- AgSb₂Te₄ [R3̄m]: r²SCAN+rVV10 formation enthalpy -0.1 eV per atom
- rubidium lanthanum oxide RbLaO₂ [P6₃/mmc]: DFT-r2SCAN formation enthalpy -2.8 eV per atom
- silver copper zinc chloride AgCuZnCl₄ [Pc], (010) slab: the study of adsorption in HSE06+D4 (starting from r²SCAN's structures) ΔE_ads(CO) at the HSE06-D4 level -0.79 eV
- holmium indium chloride HoInCl₆ [C2]: r²SCAN+rVV10 formation enthalpy -2.0 eV per atom